Simulation summary

| Compound | Case | Theory | Result |
|---|---|---|---|
| the second intermediate in the aqueous cleavage of the Y-O bond of Y(OH)2(H2O)-OSi(OH)3 (a cluster model of a silicate of Y) by HF | 3 further explicit waters, etchant at 1 mol/L, a path on which the metal first binds the new group; at this point: with the bond whole and a new group other than water on the metal | B3LYP-D4/C-PCM | Y-O bond distance (bond to the leaving group) 2.416 Å; Y–F distance to the incoming group 2.100 Å; ∠(new bond, bond to LG) 167 deg |
| gaseous Y(OiPr)3 | - | PBE0-D3(BJ) | r(Y-O) between the central atom and the ligand 2.026 Å; q(Y) of the central atom, IAO 1.41 e; atoms-in-molecules (AIM) charge of the central Y atom 2.24 e |
| the first transition state in the aqueous cleavage of the Y-O bond of Y(OH)2(H2O)-OSi(OH)3 (a cluster model of a silicate of Y) by HF2⁻ | 3 further explicit waters, etchant at 1 mol/L, a path on which the metal first binds the new group; at this point: Y-F forms | B3LYP-D4/C-PCM | Y-O bond distance (bond to the leaving group) 2.179 Å; imaginary frequency (absolute value) 70 cm-1; forming Y–F bond distance 2.947 Å; angle between the incoming and leaving groups at the reaction center 77 deg |
| second TS in the Y-O bond-breaking reaction of the Y₂O₃ model cluster Y(OH)₂(H₂O)-OY(OH)₂(H₂O) with HF₂⁻(aq) | 3 further explicit waters, etchant at 1 mol/L, a path on which the metal first binds the new group; at this point: Y-F forms | B3LYP-D4/C-PCM | Y-O bond distance (bond to the leaving group) 2.294 Å; imaginary frequency (absolute value) 113 cm-1; forming Y–F bond distance 3.060 Å; angle between the incoming and leaving groups at the reaction center 72 deg |
| the second transition state in the aqueous cleavage of the Y-O bond of Y(OH)2(H2O)-OY(OH)2(H2O) (a cluster model of Y2O3) by H2O2 (keeping its O-O bond) | 3 further explicit waters, etchant at 1 mol/L, a path on which the metal first binds the new group; at this point: 2 H transfers | B3LYP-D4/C-PCM | Y-O bond distance (bond to the leaving group) 2.262 Å; imaginary frequency (absolute value) 877 cm-1 |
| intermediate species in Y–O bond rupture via F⁻ attack on YCl₂(H₂O)-OY(OH)₂(H₂O) (a molecular model of Y₂O₃) in aqueous medium | 3 further explicit waters, etchant at 1 mol/L, a path on which the metal first binds the new group; at this point: with the bond whole and a new group other than water on the metal | B3LYP-D4/C-PCM | Y-O bond distance (bond to the leaving group) 2.262 Å; Y–F distance to the incoming group 2.135 Å; ∠(new bond, bond to LG) 91 deg |